Computed values

We ran r2SCAN+rVV10 on RbBaVS4 (P21/m) and found that its shear modulus is 11 GPa and its elastic modulus is 27 GPa.

When cubic Pb7Bi (Fm-3m, no. 225) is calculated with r2SCAN+rVV10, the particle elongation (Gibbs–Wulff construction) is 1, the flatness of the Wulff construction is 1, the area-weighted mean surface energy from the Wulff construction is 0.465 J/m2, the nanoparticle formation energy (size 5 nm) is 0.121 eV atom⁻¹ and the Wulff shape sphericity Ψ is 0.96.